DFT results

Ba2LaNbO6 (Fm-3m, cubic) by GGA-PBEsol => calculated E_gap 3.07 eV
HfO8Sn3 (C222, orthorhombic) by LAK => conduction-band effective mass 0.34 mₑ
CrLiO2 (C2/m, monoclinic) by evGW0@r²SCAN => calculated E_gap 4.89 eV
Co2NiPt (Amm2, orthorhombic), -3% biaxial strain in the (100) plane by GGA-PBEsol => lattice parameter a 4.188 angstrom, lattice constant b 4.993 angstrom, unit-cell edge length c 8.592 angstrom, mass per unit volume 13.74 g/cm3, average distance from each atom to its closest neighbor 2.429 angstrom, min. Ni–1NN distance 2.425 angstrom
CdPb4S2Te3 (Cm, monoclinic) by r²SCAN => V/N 30.8 Å3/atom
AlO3Y (Pnma, orthorhombic), +1% biaxial strain in the (100) plane by r²SCAN => distance from O to its farthest first-shell neighbor 1.917 angstrom, ε⊥ (normal to the (100) plane) -0.817 %
ordered InSe0.5S0.5 (P-6m2, hexagonal) by r²SCAN+D3(BJ) => conduction-band effective mass 0.15 mₑ
HfTaW2 (Fm-3m, cubic) by PET-MAD-S 1.6 (machine-learned potential) => G_VRH 50.10 GPa, isotropic Young's modulus in the Voigt–Reuss–Hill (VRH) scheme 137.8 GPa, elastic modulus C11 229.2 GPa, elastic modulus C12 160.1 GPa, elastic modulus C44 64.30 GPa, VRH Poisson's ratio 0.375